Computed values

Within DFT-HSE06, Ti10ON [P-1] (+2% uniaxial strain along [001]) is found to have a N(E) within ~0.4 eV of EF of 0.469 states/eV per atom, a strain energy Es of 4.138 meV per atom and a σ (uniaxial, tension positive) of 4.320 GPa.
Within DFT-PBEsol, Ti2Mo8AlNi [P-1] (at 3 GPa) is found to have a N(E) within ~0.4 eV of EF of 0.958 states/eV per atom.
Sn7Ge4Pb [P3m1] was studied in OFR2, where its N(E) within ~0.4 eV of EF equals 0.103 states/eV per atom.
TaW3S4Se4 [Imm2] was studied in HISS, where its N(E) within ~0.4 eV of EF equals 0.201 states/eV per atom.
Within v2-sregTM, SnHg2Zn3Se6 [C2] is found to have a N(E) within ~0.4 eV of EF of 0.157 states/eV per atom.
Within BEEF-vdW, Cu7Ru [Fm-3m] is found to have a N(E) within ~0.4 eV of EF of 0.701 states/eV per atom.
Within DFT (LDA), Nb2MoAl12 [Cm] is found to have a N(E) within ~0.4 eV of EF of 0.458 states/eV per atom.
Within r²SCAN+rVV10, Zr3HfSe2Te6 [P2/m] (under biaxial strain of +1.2% in the (010) plane) is found to have a N(E) within ~0.4 eV of EF of 0.209 states/eV per atom, a strain energy Es of 1.468 meV per atom and a mean in-plane normal stress in the tension-positive convention of 0.692 GPa.
NbCo6Cu5 [Cmmm] was studied in DFT-HSE06 (remark: doubtful: it relaxed to a cell whose proportions differ from the given one's by over 8%), where its N(E) within ~0.4 eV of EF equals 0.356 states/eV per atom, its spin polarisation in the vicinity of the Fermi level equals -20.20 % and its largest atomic spin magnetic moment equals 1.977 Bohr magnetons.
Within DFT-HSE06, HfZr2Ni4Ge4 [Immm] is found to have a N(E) within ~0.4 eV of EF of 0.298 states/eV per atom.
Fe2PdPtTe8 [C2/m] (under biaxial strain of +2% in the (001) plane) was studied in optB86b-vdW, where its N(E) within ~0.4 eV of EF equals 0.736 states/eV per atom, its spin polarisation in the vicinity of the Fermi level equals -35.38 % and its largest atomic spin magnetic moment equals 0.829 Bohr magnetons.
Within rev-vdW-DF2, Sn2HfH8 [C2/m] is found to have a N(E) within ~0.4 eV of EF of 0.180 states/eV per atom.
HgFe [P4/mmm] (same cell size and shape as PtFe) was studied in GAM, where its N(E) within ~0.4 eV of EF equals 1.527 states/eV per atom, its largest atomic spin magnetic moment equals 2.742 Bohr magnetons, its magneto-crystalline anisotropy energy per atom (positive values indicate an easy axis) equals 0.281 meV per atom, its magnetocrystalline anisotropy energy per unit volume (positive values favor an easy axis) equals 3.130 MJ/m³ and its orbital magnetic moment of the most magnetic element equals 0.051 Bohr magnetons.
Within rev-vdW-DF2, Pu2C3-type yttrium sesquicarbide is found to have a N(E) within ~0.4 eV of EF of 0.359 states/eV per atom.
Within r²SCAN+rVV10, In2TiTe3 [P21/m] is found to have a N(E) within ~0.4 eV of EF of 0.508 states/eV per atom.
Within BEEF-vdW, Sc2CrNi9 [P4/mmm] (uniaxial ε_[001] = +1.5%, ε⊥ = 0) is found to have a N(E) within ~0.4 eV of EF of 1.035 states/eV per atom, a spin polarisation in the vicinity of the Fermi level of 33.54 %, a largest atomic spin magnetic moment of 1.804 Bohr magnetons, a strain energy Es of 1.877 meV per atom and a σ (uniaxial, tension positive) of 3.197 GPa.